At the rev-vdW-DF2 level, substitutional Sn on the Si site 0.5 Å below the Si/Ti-terminated C54-TiSi2(131) surface (lattice constants ordered a < b < c) shows a Sn height above the topmost atoms of the clean surface of -0.07 Å, an off-centre displacement of the tin atom of 0.48 Å, a nearest-neighbor Sn–Si distance of 2.64 Å, a nearest-neighbor Sn–Ti distance of 2.72 Å, a net Bader charge of Sn of -0.17 e and a greatest distance moved by a host atom of 0.32 Å.